r2SCAN+rVV10 on r2SCAN geometries predicts that an extra molybdenum atom in amorphous SiO₂ with an OH content of one group per six Si atoms (charge 0 e, most stable site in each amorphous cell, cell-averaged) (remark: not checked against measurements; the glass is a bond-switching model) has a solution energy (against bulk Mo) of 2.65 eV and a solution energy (against a free Mo atom) of -3.34 eV.

PBEsol on r2SCAN geometries gives a Mn atom occupying a Ti lattice site in titanium nitride (TiN) (Fm3̄m) (remark: not checked against measurements) a solution energy (against bulk Mn and bulk Ti) of 3.65 eV.

r2SCAN on r2SCAN+rVV10 geometries predicts that one N2 molecule in a-Si₄O₅N₂ (most stable location in one simulation box, center-to-nearest-atom distance in undisturbed glass: 3.17 Å, shortest contact: N···O 3.05 Å) (remark: not checked against measurements; a learned potential made the glass) has a solution energy (from the free gas, negative if bound) of -0.05 eV.

r2SCAN on r2SCAN+rVV10 geometries predicts that one HF molecule in Si₂₂C₂₂O₃₃H₆₆ supercell representing low-k OSG (SiCOH) with one terminal methyl per Si (at one cell's lowest site, centred 2.32 Å from the nearest atom of the undisturbed glass, closest contacts H to O 1.62 Å and F to H 2.41 Å) (remark: not checked against measurements; the glass is a bond-switching model) has a solution energy (from the free gas, negative if bound) of -0.44 eV.